Q: What does r2SCAN+rVV10 with HSE06 band edges give for the interface between W(110) and LaAlO₃(11−20)?
A: The electron barrier is 1.46 eV.

Q: What does r2SCAN+rVV10 give for rhombohedral InBO₃(10-11) deposited on monoclinic Ta₂O₅(100)?
A: The work of separation is 1.09 J/m², the shortest distance across is 2.15 Å and the interface dipole is -0.389 eV.

Task: estimate the HSE06 with spin–orbit coupling result for In0.8125Ga0.1875As/In0.6875Al0.125Ga0.1875As0.75Sb0.25 on In0.625Al0.375As(001).
Answer: electron barrier from the first layer into the second 0.251 eV, hole barrier from the first layer into the second -0.226 eV, calculated first layer's gap 0.412 eV and calculated second layer's gap 0.437 eV

Q: What does r2SCAN+rVV10 with HSE06 band edges give for a cubic Ba₂MgWO₆(110)/cubic ZrOS(110) junction?
A: The valence offset (film less substrate) is -1.64 eV and the conduction offset (film less substrate) is -0.837 eV.

Task: estimate the r2SCAN+rVV10 result for body-centered cubic W(110) deposited on body-centered cubic Mo(110).
Answer: work of separation 7.23 J/m², shortest distance across 2.73 Å and contact potential 0.300 eV

Q: What does r2SCAN+rVV10 give for monolayer GaSe on PtTe2?
A: The unrelaxed work of separation is 0.226 J/m², the spacing is 3.62 Å, the work function of the contact is 4.42 eV and the change of vacuum level on adding the sheet is -0.0876 eV.

Q: What does r2SCAN+rVV10 give for P-4m2 Ga2AsP(112) [zincblende (110)] on P-4m2 Si3Ge(112) [diamond structure (110)]?
A: The work of separation is 2.57 J/m², the shortest distance across is 2.29 Å and the interface dipole is -0.166 eV.

Task: estimate the r2SCAN+rVV10 result for the interface between Rh(111) and YF₃(010).
Answer: spacing 2.63 Å

Task: estimate the r2SCAN+rVV10 with HSE06 band edges result for cubic LaSe(100) deposited on trigonal CaMg₂As₂(10-11) (remark: this method failed a lab check: a barrier's change between two metals on one substrate).
Answer: electron barrier 0.357 eV and hole barrier 1.49 eV

Task: estimate the r2SCAN+rVV10 with HSE06 band edges result for monolayer PtTe₂ stacked on monolayer Mo₀.₂₅W₀.₇₅Se₂.
Answer: electron barrier from the lower sheet into the upper -0.295 eV

Task: estimate the r2SCAN+rVV10 with HSE06 band edges result for hexagonal MoP(10-11) deposited on tetragonal FeGa₃(111), coincidence cell 2 (remark: this method failed a lab check: a barrier's change between two metals on one substrate).
Answer: electron barrier 0.185 eV and hole barrier 0.736 eV

Task: estimate the r2SCAN+rVV10 result for CdCl2 on In2Se3-up.
Answer: binding energy 10.1 meV/Å², spacing 3.39 Å and interface dipole -0.0777 eV

Task: estimate the r2SCAN+rVV10 result for 1T-PtTe₂(0001) deposited on hexagonal AcBr₃(10-10).
Answer: shortest distance across 3.29 Å and interface dipole -0.00371 eV

Task: estimate the DFT (r2SCAN) result for orthorhombic NdCu₂Al₅ (space group Immm, No. 71).
Answer: shear modulus 67 GPa and Young's modulus 164 GPa

Q: What does r2SCAN+rVV10 with HSE06 band edges give for PtSTe on MoTe2?
A: The electron barrier from the lower sheet into the upper is -0.0483 eV.

Q: What does r2SCAN+rVV10 give for cubic SrTiO₃(110) deposited on rhombohedral Bi₂Te₃(0001)?
A: The work of separation is 0.313 J/m², the shortest distance across is 3.21 Å and the interface dipole is 0.0927 eV.